Computed values

According to HSE06 with spin-orbit coupling, monoclinic Ag₂HgGa₂Te₅ (Cm) has a HSE06 Rashba coefficient α_R at the CBM of 0.75 eV Å, a proportion of conduction band edge spin polarization along one axis, HSE06 hybrid functional of 87 %, a HSE06 overall share of conduction-band-edge spins along a single axis of 87 %, a ΔE_valley (VBM, HSE06) of 0.000 meV and a HSE06 lowest direct band gap minus fundamental band gap, both including spin–orbit coupling of 0.00 eV.